Computed values

compound	symmetry	functional	remark	elastic tensor component C11 [GPa]	elastic tensor component C12 [GPa]	elastic tensor component C13 [GPa]	elastic tensor component C22 [GPa]	elastic tensor component C23 [GPa]	elastic tensor component C33 [GPa]
InGa7Sn2	Cmmm	r2SCAN	elastically unstable	76.3	54.2	34.6	61.5	20.2	72.6